DFT results

SnAl2GaKP4 (R3m) | r2SCAN+rVV10 | volumetric mass density: 3.27 g/cm3 | ΔE vs. competing phases: 22 meV per atom | E_coh: 3.80 eV per atom
diaspore (aluminium oxide hydroxide) | r²SCAN | volumetric mass density: 3.38 g/cm3 | ΔE vs. competing phases: -21 meV per atom | E_coh: 5.40 eV per atom; vs experiment: density = 3.4 g/cm³ (diaspore)
Pb2Pt3Sb (Cmcm) | r²SCAN | volumetric mass density: 14.16 g/cm3 | ΔE vs. competing phases: -10 meV per atom | total DOS at the Fermi energy: 0.37 per eV per atom
CuS2 (P-421m) | rev-vdW-DF2 | volumetric mass density: 3.90 g/cm3 | ΔE vs. competing phases: 62 meV per atom | total DOS at the Fermi energy: 0.63 per eV per atom; vs experiment: CuS2 (pyrite type, Pa-3): density = 4.24 g/cm³
Ir16Y4Ca3Na (P-43m) | r²SCAN | volumetric mass density: 13.99 g/cm3 | ΔE vs. competing phases: -1 meV per atom | E_coh: 6.38 eV per atom | total DOS at the Fermi energy: 0.87 per eV per atom
TiMgRb3Br9 (P-31m) | r²SCAN | volumetric mass density: 3.82 g/cm3 | ΔE vs. competing phases: 16 meV per atom | E_coh: 3.21 eV per atom
ZnGeSe3 (C222_1) | r2SCAN+rVV10 | volumetric mass density: 5.04 g/cm3 | ΔE vs. competing phases: 10 meV per atom | E_coh: 3.27 eV per atom
Sc8O7 (P4_332) | r²SCAN | volumetric mass density: 4.42 g/cm3 | ΔE vs. competing phases: 78 meV per atom | E_coh: 6.40 eV per atom | total DOS at the Fermi energy: 0.54 per eV per atom
Pt3YO6 (Cmmm) | GGA-PBEsol | volumetric mass density: 10.54 g/cm3 | ΔE vs. competing phases: 111 meV per atom | total DOS at the Fermi energy: 0.37 per eV per atom
LuSi3O (P-3m1) | r2SCAN+rVV10 | volumetric mass density: 5.18 g/cm3 | ΔE vs. competing phases: 22 meV per atom | E_coh: 5.78 eV per atom
ordered Sn2SiTe0.5Se0.5S3 (P1) | r2SCAN+rVV10 | volumetric mass density: 4.22 g/cm3 | E_coh: 3.91 eV per atom
AlScBeO4 (Pnma), NSP calculation | r2SCAN+U | volumetric mass density: 3.66 g/cm3
Zr6HfBa7O21 (R-3) | r²SCAN | volumetric mass density: 6.47 g/cm3 | ΔE vs. competing phases: 0 meV per atom | E_coh: 6.87 eV per atom
GaTe (I4/mcm) | r2SCAN+rVV10 | volumetric mass density: 5.92 g/cm3 | ΔE vs. competing phases: 185 meV per atom | E_coh: 3.00 eV per atom; vs experiment: GaTe (monoclinic, C2/m): density = 5.44 g/cm³
GaCd2Ag2AsSe6 (Cm) | r²SCAN | volumetric mass density: 5.56 g/cm3 | ΔE vs. competing phases: 37 meV per atom | E_coh: 2.85 eV per atom
AlFeCsH6 (P312) | r2SCAN+rVV10 | volumetric mass density: 3.55 g/cm3 | ΔE vs. competing phases: -16 meV per atom | E_coh: 2.84 eV per atom
MgCa4S5 (I4/m) | r²SCAN | volumetric mass density: 2.60 g/cm3 | ΔE vs. competing phases: 30 meV per atom | E_coh: 4.76 eV per atom
Sm2Pt2O7 (Fd-3m) | HSE | volumetric mass density: 9.79 g/cm3 | ΔE vs. competing phases: -113 meV per atom
Nb3BaO8 (Amm2) | r²SCAN | volumetric mass density: 5.44 g/cm3 | ΔE vs. competing phases: 84 meV per atom | E_coh: 6.63 eV per atom | total DOS at the Fermi energy: 0.24 per eV per atom
Be4TeO7 (F-43m) | r²SCAN | volumetric mass density: 4.20 g/cm3 | ΔE vs. competing phases: -62 meV per atom | E_coh: 5.47 eV per atom; vs experiment: density = 4.2 g/cm³ (cubic, powder, measured density)
MoO3 (molybdic anhydride) (Ama2) | r2SCAN+rVV10 | volumetric mass density: 3.97 g/cm3 | ΔE vs. competing phases: 88 meV per atom | E_coh: 5.64 eV per atom; vs experiment: MoO3 (Pnma): density = 4.7 g/cm³ (298 K); MoO3 (orthorhombic, Pnma): cohesive energy = 5.535 eV per atom (atomization energy at 0 K)
MoN (Cmc21) | r²SCAN | volumetric mass density: 9.07 g/cm3 | E_coh: 5.73 eV per atom | total DOS at the Fermi energy: 0.347 per eV per atom; vs experiment: MoN (phase not stated): density = 9180 kg/m³
CoTe2 (cobalt ditelluride) (Pnma) | r²SCAN | volumetric mass density: 7.80 g/cm3 | ΔE vs. competing phases: 39 meV per atom | E_coh: 3.22 eV per atom | total DOS at the Fermi energy: 0.58 per eV per atom; vs experiment: CoTe2 (marcasite, Pnnm): density = 8 g/cm³ (from X-ray cell), cohesive energy = 3.1 eV per atom (atomization enthalpy at 298 K, emf cell)
Ni4Zr5P4 (I4/m) | r²SCAN | volumetric mass density: 7.03 g/cm3 | ΔE vs. competing phases: 79 meV per atom | E_coh: 5.78 eV per atom | total DOS at the Fermi energy: 0.65 per eV per atom